Simulation summary

crystal & symmetry & theory & fixed-lattice dE_g/dT near 300 K [meV/K] & ε$_{∞}$ (PBEsol) & ε$_{static}$ at the PBEsol level & ⟨ħω⟩ of the polar modes (PBEsol) [meV] & experiment \\
\hline
4H-SiC & P63mc & PBEsol & -0.215 & 7.2 & 10.6 & 118 & electronic permittivity 6.78 (4H, along c), static permittivity 10 (4H, 300 K) \\